Calculated properties

CrP₂S₆ (R3, no. 146)
functional: r2SCAN+rVV10
net magnetic moment: 0.2 μB/atom

BaCa2MgPt (P4/mmm)
functional: r2SCAN meta-GGA
net magnetic moment: 0.1 μB/atom

GaTiF₆ (P1̄, no. 2)
functional: r2SCAN+U
net magnetic moment: 0.1 μB/atom

IrPd₅ (P6̄m2, no. 187)
functional: r2SCAN meta-GGA
net magnetic moment: 0.4 μB/atom

MoOCl₃ (P2₁/c, no. 14)
functional: r2SCAN+U+rVV10
net magnetic moment: 0.0 μB/atom

MnAu₃Zn₄ (C2/m, no. 12)
functional: r2SCAN meta-GGA
net magnetic moment: 0.0 μB/atom

Y₅Cr₂C₇ (Cmmm, no. 65)
functional: r2SCAN meta-GGA
net magnetic moment: 0.0 μB/atom

VFe₄Au (F4̄3m, no. 216)
functional: r2SCAN meta-GGA
net magnetic moment: 1.3 μB/atom

MoC₄O₄F₆ (P1̄, no. 2)
functional: r2SCAN+U+rVV10
net magnetic moment: 0.0 μB/atom

Ba2Ag2NiO2Se2 (I4/mmm)
functional: r2SCAN meta-GGA
net magnetic moment: 0.0 μB/atom

ScCoGa3 (Pm-3m)
functional: r2SCAN meta-GGA
net magnetic moment: 0.1 μB/atom

KPuO₂(AsO₄) (P1̄, no. 2)
functional: r2SCAN meta-GGA
net magnetic moment: 0.2 μB/atom

Zr₃Co₃Zn (Cmcm, no. 63)
functional: r2SCAN meta-GGA
net magnetic moment: 0.0 μB/atom

FeCoIr₄ (Cmc2₁, no. 36)
functional: r2SCAN meta-GGA
net magnetic moment: 0.0 μB/atom

monoclinic Gd₂Mo₃O₁₂
functional: r2SCAN meta-GGA
net magnetic moment: 0.8 μB/atom

K2MgNp2Se6 (C2/m)
functional: r2SCAN+rVV10
net magnetic moment: 0.0 μB/atom

Mn₁₇S₁₈ (R3̄m, no. 166)
functional: r2SCAN meta-GGA
net magnetic moment: 0.1 μB/atom

ordered Hf₀.₅Zr₀.₅Ag₂ (P4/mmm, no. 123)
functional: r2SCAN meta-GGA
net magnetic moment: 0.0 μB/atom

Zr₂TaGa₂ (P4/mbm, no. 127)
functional: r2SCAN meta-GGA
net magnetic moment: 0.0 μB/atom

KFe₂I₈ (C2/m, no. 12)
functional: r2SCAN+U+rVV10
net magnetic moment: 0.0 μB/atom

CeCrS₃ (Pnma, no. 62)
functional: r2SCAN meta-GGA
net magnetic moment: 0.1 μB/atom

U₃Ir₃Sb₄ (I4̄3d, no. 220)
functional: r2SCAN meta-GGA
net magnetic moment: 0.2 μB/atom

Ba4Sr4Ca5 (I4/m)
functional: r2SCAN meta-GGA
net magnetic moment: 0.0 μB/atom

TiRhIn5 (P4/mmm)
functional: r2SCAN meta-GGA
net magnetic moment: 0.0 μB/atom

Ba₂AmTaO₆ (R3̄, no. 148)
functional: r2SCAN meta-GGA
net magnetic moment: 0.6 μB/atom

G-phase Hf₆Co₁₆Si₇
functional: r2SCAN meta-GGA
net magnetic moment: 0.0 μB/atom

CeAuGeH (P4/nmm, no. 129)
functional: r2SCAN meta-GGA
net magnetic moment: 0.0 μB/atom

NiInIO₆ (P4₂nm, no. 102)
functional: r2SCAN meta-GGA
net magnetic moment: 0.0 μB/atom

CoFeN₂ (R3m, no. 160)
functional: r2SCAN meta-GGA
net magnetic moment: 0.0 μB/atom

GeV(BO₃)₂ (R3̄, no. 148)
functional: r2SCAN+U
net magnetic moment: 0.0 μB/atom

Ni5IrZn4 (P4/mmm)
functional: r2SCAN meta-GGA
net magnetic moment: 0.2 μB/atom

Ti₂Nb₁₀InSn₃ (Pmmm, no. 47)
functional: r2SCAN meta-GGA
net magnetic moment: 0.0 μB/atom